Relaxed structures from a DFT study of Al(C2H5)Cl adsorbed on Al-terminated D023-ZrAl3(110)

They can include metastable forms and reference structures, such as a clean host or a free molecule. Learned potentials proposed many of the starting structures, and made any amorphous part.

A slab (Al67C2ClH5Zr18), relaxed in rev-vdW-DF2 with the first 48 atoms held:
93
Lattice="12.1265 0 0 -0.2084 12.1247 0 0 0 27.5" pbc="T T F"
Al 6.063 0 6
Al 0.993 1.01 6
Al 8.05 2.021 6
Al 2.979 3.031 6
Al 10.036 4.042 6
Al 4.966 5.052 6
Al -0.104 6.062 6
Al 6.952 7.073 6
Al 1.882 8.083 6
Al 8.938 9.094 6
Al 3.869 10.104 6
Al 10.925 11.114 6
Al 3.529 0.505 7.417
Zr 10.662 1.439 7.417
Zr 5.437 2.602 7.417
Al 0.444 3.537 7.417
Al 7.502 4.546 7.417
Zr 2.508 5.481 7.417
Zr 9.41 6.644 7.417
Al 4.416 7.579 7.417
Al 11.474 8.588 7.417
Zr 6.481 9.523 7.417
Zr 1.256 10.685 7.417
Al 8.389 11.62 7.417
Al 6.063 0 8.834
Al 0.993 1.01 8.834
Al 8.05 2.021 8.834
Al 2.979 3.031 8.834
Al 10.036 4.042 8.834
Al 4.966 5.052 8.834
Al -0.104 6.062 8.834
Al 6.952 7.073 8.834
Al 1.882 8.083 8.834
Al 8.938 9.094 8.834
Al 3.869 10.104 8.834
Al 10.925 11.114 8.834
Zr 3.451 0.581 10.25
Al 10.584 1.516 10.25
Al 5.515 2.525 10.25
Zr 0.522 3.46 10.25
Zr 7.423 4.623 10.25
Al 2.43 5.558 10.25
Al 9.488 6.567 10.25
Zr 4.495 7.502 10.25
Zr 11.396 8.665 10.25
Al 6.403 9.599 10.25
Al 1.334 10.608 10.25
Zr 8.467 11.543 10.25
Al 8.043 2.021 11.588
Al 10.037 4.044 11.586
Al -0.103 6.059 11.589
Al 1.893 8.079 11.585
Al 3.871 10.116 11.561
Al 5.85 12.119 11.597
Al 1.011 1.031 11.721
Al 2.967 3.016 11.726
Al 4.978 5.057 11.719
Al 6.932 7.049 11.739
Al 8.947 9.101 11.706
Al 10.924 11.115 11.691
Zr 10.653 1.459 13.044
Zr 1.27 10.675 13.047
Zr 5.446 2.586 13.061
Zr 2.496 5.482 13.051
Zr 9.412 6.644 13.064
Zr 6.464 9.528 13.064
Al 3.475 0.556 13.427
Al 0.506 3.476 13.411
Al 7.448 4.581 13.376
Al 4.466 7.498 13.351
Al 11.403 8.661 13.443
Al 8.481 11.537 13.367
Al 6.089 0.01 14.249
Al 8.056 2.013 14.244
Al 10.036 4.051 14.243
Al 12.017 6.064 14.242
Al 1.869 8.07 14.236
Al 3.823 10.085 14.194
Al 1.005 1.028 14.545
Al 4.983 5.063 14.545
Al 10.948 11.146 14.478
Al 2.969 3.018 14.552
Al 6.97 7.005 14.555
Al 8.953 9.06 14.627
Al 6.316 9.471 15.858
Cl 8.48 9.576 16.901
H 4.161 9.13 17.207
H 4.545 11.654 17.289
C 5.153 9.547 17.459
C 5.003 10.97 18.024
H 5.582 8.874 18.223
H 5.977 11.4 18.305
H 4.366 10.991 18.923

A slab (Al67C2ClH5Zr18), relaxed in rev-vdW-DF2 with the first 48 atoms held:
93
Lattice="12.1265 0 0 -0.2084 12.1247 0 0 0 27.5" pbc="T T F"
Al 6.063 0 6
Al 0.993 1.01 6
Al 8.05 2.021 6
Al 2.979 3.031 6
Al 10.036 4.042 6
Al 4.966 5.052 6
Al -0.104 6.062 6
Al 6.952 7.073 6
Al 1.882 8.083 6
Al 8.938 9.094 6
Al 3.869 10.104 6
Al 10.925 11.114 6
Al 3.529 0.505 7.417
Zr 10.662 1.439 7.417
Zr 5.437 2.602 7.417
Al 0.444 3.537 7.417
Al 7.502 4.546 7.417
Zr 2.508 5.481 7.417
Zr 9.41 6.644 7.417
Al 4.416 7.579 7.417
Al 11.474 8.588 7.417
Zr 6.481 9.523 7.417
Zr 1.256 10.685 7.417
Al 8.389 11.62 7.417
Al 6.063 0 8.834
Al 0.993 1.01 8.834
Al 8.05 2.021 8.834
Al 2.979 3.031 8.834
Al 10.036 4.042 8.834
Al 4.966 5.052 8.834
Al -0.104 6.062 8.834
Al 6.952 7.073 8.834
Al 1.882 8.083 8.834
Al 8.938 9.094 8.834
Al 3.869 10.104 8.834
Al 10.925 11.114 8.834
Zr 3.451 0.581 10.25
Al 10.584 1.516 10.25
Al 5.515 2.525 10.25
Zr 0.522 3.46 10.25
Zr 7.423 4.623 10.25
Al 2.43 5.558 10.25
Al 9.488 6.567 10.25
Zr 4.495 7.502 10.25
Zr 11.396 8.665 10.25
Al 6.403 9.599 10.25
Al 1.334 10.608 10.25
Zr 8.467 11.543 10.25
Al 6.066 -0.001 11.589
Al 8.047 2.02 11.586
Al 10.035 4.048 11.588
Al -0.098 6.067 11.596
Al 1.87 8.081 11.561
Al 3.873 10.093 11.585
Al 0.993 1.011 11.691
Al 2.972 3.023 11.706
Al 4.989 5.072 11.739
Al 6.947 7.061 11.719
Al 8.954 9.107 11.726
Al 10.905 11.096 11.721
Zr 10.643 1.448 13.044
Zr 1.267 10.672 13.047
Zr 5.436 2.601 13.065
Zr 2.502 5.498 13.064
Zr 9.426 6.636 13.061
Zr 6.48 9.535 13.051
Al 3.454 0.575 13.444
Al 0.529 3.447 13.367
Al 7.465 4.599 13.376
Al 4.498 7.53 13.351
Al 11.422 8.64 13.426
Al 8.451 11.559 13.411
Al 6.062 0.005 14.242
Al 8.041 2.02 14.243
Al 10.044 4.036 14.244
Al 12.013 6.036 14.249
Al 1.901 8.13 14.193
Al 3.881 10.118 14.236
Al 0.962 0.987 14.479
Al 6.941 7.056 14.545
Al 10.908 11.103 14.545
Al 3.012 3.019 14.628
Al 5.035 5.036 14.554
Al 8.952 9.104 14.552
Al 2.561 5.652 15.857
Cl 2.488 3.489 16.901
H 2.9 7.811 17.198
H 0.373 7.444 17.265
C 2.475 6.823 17.454
C 1.05 6.985 18.007
H 3.139 6.394 18.224
H 0.61 6.015 18.29
H 1.026 7.627 18.902

A slab (Al67C2ClH5Zr18), relaxed in rev-vdW-DF2 with the first 48 atoms held:
93
Lattice="12.1265 0 0 -0.2084 12.1247 0 0 0 27.5" pbc="T T F"
Al 6.063 0 6
Al 0.993 1.01 6
Al 8.05 2.021 6
Al 2.979 3.031 6
Al 10.036 4.042 6
Al 4.966 5.052 6
Al -0.104 6.062 6
Al 6.952 7.073 6
Al 1.882 8.083 6
Al 8.938 9.094 6
Al 3.869 10.104 6
Al 10.925 11.114 6
Al 3.529 0.505 7.417
Zr 10.662 1.439 7.417
Zr 5.437 2.602 7.417
Al 0.444 3.537 7.417
Al 7.502 4.546 7.417
Zr 2.508 5.481 7.417
Zr 9.41 6.644 7.417
Al 4.416 7.579 7.417
Al 11.474 8.588 7.417
Zr 6.481 9.523 7.417
Zr 1.256 10.685 7.417
Al 8.389 11.62 7.417
Al 6.063 0 8.834
Al 0.993 1.01 8.834
Al 8.05 2.021 8.834
Al 2.979 3.031 8.834
Al 10.036 4.042 8.834
Al 4.966 5.052 8.834
Al -0.104 6.062 8.834
Al 6.952 7.073 8.834
Al 1.882 8.083 8.834
Al 8.938 9.094 8.834
Al 3.869 10.104 8.834
Al 10.925 11.114 8.834
Zr 3.451 0.581 10.25
Al 10.584 1.516 10.25
Al 5.515 2.525 10.25
Zr 0.522 3.46 10.25
Zr 7.423 4.623 10.25
Al 2.43 5.558 10.25
Al 9.488 6.567 10.25
Zr 4.495 7.502 10.25
Zr 11.396 8.665 10.25
Al 6.403 9.599 10.25
Al 1.334 10.608 10.25
Zr 8.467 11.543 10.25
Al 6.066 0.002 11.586
Al 8.048 2.009 11.611
Al 10.029 4.042 11.572
Al -0.105 6.065 11.585
Al 1.88 8.082 11.585
Al 3.869 10.103 11.585
Al 1.003 1.024 11.714
Al 2.969 3.023 11.71
Al 4.989 5.068 11.739
Al 6.94 7.058 11.721
Al 8.95 9.107 11.723
Al 10.907 11.103 11.721
Zr 10.656 1.458 13.048
Zr 9.42 6.642 13.049
Zr 5.453 2.566 13.06
Zr 2.509 5.483 13.058
Zr 6.47 9.521 13.06
Zr 1.257 10.675 13.051
Al 7.473 4.579 13.343
Al 3.437 0.562 13.365
Al 0.494 3.489 13.372
Al 4.484 7.511 13.413
Al 11.406 8.657 13.422
Al 8.427 11.598 13.423
Al 10.076 4.063 14.217
Al -0.099 6.073 14.238
Al 1.881 8.08 14.24
Al 3.855 10.09 14.242
Al 5.821 12.064 14.226
Al 8.127 2.067 14.372
Al 0.99 1.029 14.536
Al 2.93 3.057 14.519
Al 8.943 9.111 14.547
Al 10.903 11.12 14.545
Al 4.971 5.037 14.583
Al 6.944 7.029 14.555
Al 5.53 2.253 15.844
Cl 7.744 2.339 16.709
H 3.523 1.547 17.29
C 4.529 1.939 17.527
H 3.865 4.005 17.885
H 5.049 1.138 18.08
C 4.418 3.202 18.399
H 5.41 3.605 18.658
H 3.893 3.001 19.346

A slab (Al67C2ClH5Zr18), relaxed in rev-vdW-DF2 with the first 48 atoms held:
93
Lattice="12.1265 0 0 -0.2084 12.1247 0 0 0 27.5" pbc="T T F"
Al 6.063 0 6
Al 0.993 1.01 6
Al 8.05 2.021 6
Al 2.979 3.031 6
Al 10.036 4.042 6
Al 4.966 5.052 6
Al -0.104 6.062 6
Al 6.952 7.073 6
Al 1.882 8.083 6
Al 8.938 9.094 6
Al 3.869 10.104 6
Al 10.925 11.114 6
Al 3.529 0.505 7.417
Zr 10.662 1.439 7.417
Zr 5.437 2.602 7.417
Al 0.444 3.537 7.417
Al 7.502 4.546 7.417
Zr 2.508 5.481 7.417
Zr 9.41 6.644 7.417
Al 4.416 7.579 7.417
Al 11.474 8.588 7.417
Zr 6.481 9.523 7.417
Zr 1.256 10.685 7.417
Al 8.389 11.62 7.417
Al 6.063 0 8.834
Al 0.993 1.01 8.834
Al 8.05 2.021 8.834
Al 2.979 3.031 8.834
Al 10.036 4.042 8.834
Al 4.966 5.052 8.834
Al -0.104 6.062 8.834
Al 6.952 7.073 8.834
Al 1.882 8.083 8.834
Al 8.938 9.094 8.834
Al 3.869 10.104 8.834
Al 10.925 11.114 8.834
Zr 3.451 0.581 10.25
Al 10.584 1.516 10.25
Al 5.515 2.525 10.25
Zr 0.522 3.46 10.25
Zr 7.423 4.623 10.25
Al 2.43 5.558 10.25
Al 9.488 6.567 10.25
Zr 4.495 7.502 10.25
Zr 11.396 8.665 10.25
Al 6.403 9.599 10.25
Al 1.334 10.608 10.25
Zr 8.467 11.543 10.25
Al 6.067 -0.001 11.589
Al 8.047 2.02 11.586
Al 10.035 4.048 11.587
Al -0.098 6.066 11.602
Al 1.869 8.081 11.559
Al 3.873 10.093 11.586
Al 0.992 1.011 11.69
Al 2.972 3.022 11.706
Al 4.988 5.072 11.734
Al 6.947 7.061 11.719
Al 8.954 9.106 11.726
Al 10.905 11.096 11.72
Zr 10.643 1.448 13.044
Zr 1.267 10.672 13.046
Zr 5.437 2.601 13.064
Zr 2.502 5.497 13.066
Zr 9.426 6.636 13.061
Zr 6.479 9.535 13.051
Al 3.455 0.575 13.441
Al 0.528 3.447 13.364
Al 7.465 4.599 13.38
Al 4.498 7.53 13.358
Al 11.422 8.641 13.427
Al 8.45 11.56 13.409
Al 6.062 0.006 14.243
Al 8.041 2.02 14.243
Al 10.045 4.035 14.244
Al 1.901 8.133 14.192
Al 3.881 10.118 14.238
Al 12.009 6.039 14.257
Al 0.964 0.987 14.476
Al 5.026 5.037 14.545
Al 6.943 7.056 14.542
Al 10.908 11.104 14.543
Al 3.016 3.018 14.626
Al 8.951 9.106 14.55
Al 2.491 5.63 15.855
Cl 2.511 3.468 16.904
H 2.325 7.829 17.168
C 2.551 6.787 17.463
H 4.72 7.087 17.592
H 1.72 6.48 18.124
C 3.887 6.733 18.221
H 4.131 5.708 18.538
H 3.871 7.362 19.126

A slab (Al67C2ClH5Zr18), relaxed in rev-vdW-DF2 with the first 48 atoms held:
93
Lattice="12.1265 0 0 -0.2084 12.1247 0 0 0 27.5" pbc="T T F"
Al 6.063 0 6
Al 0.993 1.01 6
Al 8.05 2.021 6
Al 2.979 3.031 6
Al 10.036 4.042 6
Al 4.966 5.052 6
Al -0.104 6.062 6
Al 6.952 7.073 6
Al 1.882 8.083 6
Al 8.938 9.094 6
Al 3.869 10.104 6
Al 10.925 11.114 6
Al 3.529 0.505 7.417
Zr 10.662 1.439 7.417
Zr 5.437 2.602 7.417
Al 0.444 3.537 7.417
Al 7.502 4.546 7.417
Zr 2.508 5.481 7.417
Zr 9.41 6.644 7.417
Al 4.416 7.579 7.417
Al 11.474 8.588 7.417
Zr 6.481 9.523 7.417
Zr 1.256 10.685 7.417
Al 8.389 11.62 7.417
Al 6.063 0 8.834
Al 0.993 1.01 8.834
Al 8.05 2.021 8.834
Al 2.979 3.031 8.834
Al 10.036 4.042 8.834
Al 4.966 5.052 8.834
Al -0.104 6.062 8.834
Al 6.952 7.073 8.834
Al 1.882 8.083 8.834
Al 8.938 9.094 8.834
Al 3.869 10.104 8.834
Al 10.925 11.114 8.834
Zr 3.451 0.581 10.25
Al 10.584 1.516 10.25
Al 5.515 2.525 10.25
Zr 0.522 3.46 10.25
Zr 7.423 4.623 10.25
Al 2.43 5.558 10.25
Al 9.488 6.567 10.25
Zr 4.495 7.502 10.25
Zr 11.396 8.665 10.25
Al 6.403 9.599 10.25
Al 1.334 10.608 10.25
Zr 8.467 11.543 10.25
Al 6.056 0.001 11.572
Al 8.049 2.024 11.585
Al 10.034 4.041 11.585
Al -0.103 6.061 11.584
Al 1.885 8.085 11.583
Al 3.867 10.093 11.61
Al 1.019 1.028 11.744
Al 2.967 3.018 11.72
Al 4.978 5.066 11.724
Al 6.935 7.061 11.721
Al 8.95 9.108 11.716
Al 10.915 11.106 11.709
Zr 5.447 2.601 13.05
Zr 6.476 9.54 13.047
Zr 10.663 1.441 13.059
Zr 2.498 5.482 13.061
Zr 9.412 6.634 13.052
Zr 1.272 10.651 13.065
Al 3.503 0.537 13.34
Al 0.512 3.471 13.407
Al 7.434 4.616 13.423
Al 4.455 7.555 13.422
Al 11.383 8.646 13.372
Al 8.438 11.572 13.37
Al 6.103 0.019 14.217
Al 8.055 2.032 14.238
Al 10.036 4.039 14.24
Al 12.012 6.05 14.238
Al 1.848 8.037 14.223
Al 3.946 10.142 14.367
Al 4.97 5.07 14.549
Al 6.931 7.078 14.546
Al 8.934 9.111 14.54
Al 10.87 11.14 14.518
Al 0.998 1.005 14.591
Al 2.97 2.989 14.555
Al 1.375 10.446 15.857
Cl 3.588 10.37 16.712
H 11.634 8.137 16.961
C 0.342 10.09 17.516
H 11.499 10.62 17.476
H 1.049 8.031 17.835
C 0.102 8.592 17.771
H 0.898 10.54 18.358
H 11.682 8.417 18.712
